compound, space group, system, functional, remark, result
m-zirconia, -, "La-Sc pair (LaZr–ScZr), charge -1, spin 1/2, about C1 symmetry, nucleus: Zr with 7 O at 2.06 to 2.23 Å, 3.11 Å from the atom with the most spin", DD-PBE0 on HSE06 geometries, this charge is never the stable one, C_Q(⁹¹Zr) -19.5 MHz; integrated spin magnetization in the atom's Voronoi volume -0.005 electrons
m-hafnium oxide, -, "Ca-Zr pair (CaHf–ZrHf), charge -1, spin 1/2, about C1 symmetry, nucleus: Zr with 7 O at 1.95 to 2.30 Å, part of the defect, 3.83 Å from the atom with the most spin", DD-PBE0 on HSE06 geometries, "this charge is never the stable one; the sign means little, as η is near 1", C_Q(⁹¹Zr) -32.2 MHz
ordered Hf₀.₅Zr₀.₅O₂, Pc, "F-W pair (FO–WHf), polar orthorhombic phase, Hf and Zr in alternate (001) planes, charge +1, spin 1, on the O site with 2 Hf and 1 Zr at a mean 2.11 Å, about C1 symmetry, nucleus: Zr with 7 O at 2.03 to 2.29 Å, 3.38 Å from the atom with the most spin", DD-PBE0 on HSE06 geometries, not checked against measurements, C_Q(⁹¹Zr) 22.4 MHz